Calculated properties

NbPtSi2 in Pmmm / GGA-PBEsol / volume 14.4 Å³/atom
TeSe5 in C2, +1.5% isotropic strain within the (010) plane / GGA-PBEsol / a-axis length 12.83 Å / lattice parameter b 4.011 Å / lattice constant c 7.218 Å / crystallographic density Dx 5.612 g/cc / average distance from each atom to its closest neighbor 2.490 Å / smallest first-neighbour distance of selenium 2.444 Å
tetragonal BaTiO3 in P4mm, -2% uniaxial strain along [100] / r²SCAN / crystallographic density Dx 5.983 g/cc / average distance from each atom to its closest neighbor 2.074 Å / distance from O to its farthest first-shell neighbor 2.002 Å / mean transverse normal strain 0.910 % [experiment: unstrained BaTiO3 (perovskite, P4mm): density = 6.02 g/cm³]
InAg7O4 in P2/m / GGA-PBE / average Ag-site bond length (2 nearest neighbors) 2.097 Å
NaV4O10 in C2/m / PBE+U / maximum spin magnetic moment on a single atom 0.490 Bohr magnetons
W3MoSe4Te4 in P3m1, -1% isotropic strain within the (0001) plane / rev-vdW-DF2 / computed min. direct gap 0.690 eV
Al3PAsSb in P3m1 / PBE+D3 / volume 24.3 Å³/atom
La2ScAlO6 in Fm-3m / GGA-PBEsol / E_f -3.45 eV/atom
YNi2B2C in I4/mmm / GGA-PBEsol / volume 10.6 Å³/atom
ZrSSe, two-dimensional crystal, in the MoSSe lattice / GGA-PBE (remark: doubtful) / work function 5.36 eV
Ga3AsSb2 in P3m1, +1% isotropic strain within the (0001) plane / CHGNet 0.3.0 (machine-learned potential) / volume 27.9 Å³/atom
Na3Cl2Br in I4/mmm, +3% biaxial strain in the (110) plane / SevenNet-0 (machine-learned potential) / volume 25.7 Å³/atom